[PET-OMat-S (machine-learned potential)] NbRu6Si5 (niobium ruthenium silicide) (Cmmm): minimum optical phonon frequency ω_min at the Γ point (imaginary modes negative) = 72.16 cm^-1
[SevenNet-l3i5 (machine-learned potential)] Y4IrNi3 (I4/mmm): minimum optical phonon frequency ω_min at the Γ point (imaginary modes negative) = 37.30 cm^-1
[PET-OMAD-S (machine-learned potential)] GeSn4Te5 (I4): minimum optical phonon frequency ω_min at the Γ point (imaginary modes negative) = 28.30 cm^-1
[DFT-PBEsol] MgZr4N5 (I4/m): minimum optical phonon frequency ω_min at the Γ point (imaginary modes negative) = 186.0 cm^-1
[MACE-MPA-0 (machine-learned potential)] Sc-Cd-In compound ScCdIn2 (P4/mmm): minimum optical phonon frequency ω_min at the Γ point (imaginary modes negative) = 78.55 cm^-1
[PET-OMat-S (machine-learned potential)] FeNi9Zn2 (P4/mmm): minimum optical phonon frequency ω_min at the Γ point (imaginary modes negative) = 101.6 cm^-1
[SevenNet-l3i5 (machine-learned potential)] Hg2MgO3 (Cmc21): minimum optical phonon frequency ω_min at the Γ point (imaginary modes negative) = 39.37 cm^-1
[rVV10] C4H16Cl4FeN2 (P21/c): minimum optical phonon frequency ω_min at the Γ point (imaginary modes negative) = 31.64 cm^-1
[MACE-MPA-0 (machine-learned potential)] Pd-In-Sn compound Pd3InSn2 (P6/mmm): minimum optical phonon frequency ω_min at the Γ point (imaginary modes negative) = 42.05 cm^-1
[DFT-r2SCAN] Ti-Pt-Al compound TiPt2Al (P4/mmm), -3% isotropic strain within the (001) plane: minimum optical phonon frequency ω_min at the Γ point (imaginary modes negative) = 78.83 cm^-1
[PET-OMAD-S (machine-learned potential)] Se5Sn4TeZn2 (P3m1): minimum optical phonon frequency ω_min at the Γ point (imaginary modes negative) = 15.40 cm^-1
[PET-OMat-S (machine-learned potential)] TaMnPd6 (P4/mmm): minimum optical phonon frequency ω_min at the Γ point (imaginary modes negative) = 90.33 cm^-1
[DFT-PBEsol] BaSn3O4 (barium tin oxide) (P-62c): minimum optical phonon frequency ω_min at the Γ point (imaginary modes negative) = 56.81 cm^-1, average high-frequency dielectric constant = 6.442, isotropically averaged refractive index n(λ → ∞) = 2.538
[PET-OMat-S (machine-learned potential)] Ti4MnSe8 (titanium manganese selenide) (C2/m): minimum optical phonon frequency ω_min at the Γ point (imaginary modes negative) = 94.13 cm^-1
[SevenNet-l3i5 (machine-learned potential)] ScInAlN3 (scandium indium aluminum nitride) (P3m1): minimum optical phonon frequency ω_min at the Γ point (imaginary modes negative) = 58.18 cm^-1
[DFT-PBEsol] BiK4Na2Sb (P-6m2): minimum optical phonon frequency ω_min at the Γ point (imaginary modes negative) = 36.57 cm^-1
[DFT-PBEsol] Pd-Ni-Cu-Sn compound Pd4NiCuSn2 (Pmmm), +3% [010]/[001] shear strain: minimum optical phonon frequency ω_min at the Γ point (imaginary modes negative) = 90.36 cm^-1
[SevenNet-l3i5 (machine-learned potential)] KORbSb2Sc2 (I4mm): minimum optical phonon frequency ω_min at the Γ point (imaginary modes negative) = -58.96 cm^-1
[MACE-MPA-0 (machine-learned potential)] Ca-Cd compound Ca5Cd2 (C2/c) (remark: doubtful: it relaxed to a cell whose proportions differ from the given one's by over 8%): minimum optical phonon frequency ω_min at the Γ point (imaginary modes negative) = 24.32 cm^-1
[r2SCAN+D3(BJ)] H8Si (I-4m2): minimum optical phonon frequency ω_min at the Γ point (imaginary modes negative) = 62.51 cm^-1
[DFT-PBEsol] AsIn4N2Sb (Pmm2): minimum optical phonon frequency ω_min at the Γ point (imaginary modes negative) = 42.59 cm^-1
[SevenNet-l3i5 (machine-learned potential)] MgBe2Zn2S5 (magnesium beryllium zinc sulfide) (R3m): minimum optical phonon frequency ω_min at the Γ point (imaginary modes negative) = 48.33 cm^-1
[DFT-PBEsol] K2O8IBr (I-4m2): minimum optical phonon frequency ω_min at the Γ point (imaginary modes negative) = -87.89 cm^-1, average high-frequency dielectric constant = 2.580, isotropically averaged refractive index n(λ → ∞) = 1.606, ne − no = -0.034
[DFT-PBEsol] MgCoPt2B (magnesium cobalt platinum boride) (P4/mmm): minimum optical phonon frequency ω_min at the Γ point (imaginary modes negative) = 39.87 cm^-1
[DFT-HSE06] LaZnGe (lanthanum zinc germanide) (P63/mmc): minimum optical phonon frequency ω_min at the Γ point (imaginary modes negative) = 71.38 cm^-1
[DFT-PBEsol] Ag-In-Sn compound AgIn6Sn (P4/mmm): minimum optical phonon frequency ω_min at the Γ point (imaginary modes negative) = 11.15 cm^-1
[PET-OMat-S (machine-learned potential)] W-Ta-Ni compound W2Ta3Ni (P4/mmm): minimum optical phonon frequency ω_min at the Γ point (imaginary modes negative) = 63.57 cm^-1
[MACE-MPA-0 (machine-learned potential)] Mn3GeN2 (P63/mmc): minimum optical phonon frequency ω_min at the Γ point (imaginary modes negative) = 33.08 cm^-1
[DFT-HSE06] Ta3Mo2CN4 (P3m1): minimum optical phonon frequency ω_min at the Γ point (imaginary modes negative) = 87.11 cm^-1
[r2SCAN+D3(BJ)] anti-CdCl2-type Cs2O, biaxially strained by +3% in the (0001) plane, cell otherwise fixed: minimum optical phonon frequency ω_min at the Γ point (imaginary modes negative) = 52.18 cm^-1
[PET-OMat-S (machine-learned potential)] Lu2ZnSi2 (lutetium zinc silicide) (Immm): minimum optical phonon frequency ω_min at the Γ point (imaginary modes negative) = 87.21 cm^-1
[DFT-PBEsol] RbKNaAs (rubidium potassium sodium arsenide) (P63mc): minimum optical phonon frequency ω_min at the Γ point (imaginary modes negative) = 45.39 cm^-1, strong optical absorption onset E_onset at 10 μm⁻¹ = 1.636 eV, 589 nm reflectivity = 37.63 %, 589 nm refractive index = 2.674, k (589 nm) = 1.911, 193 nm refractive index = 0.931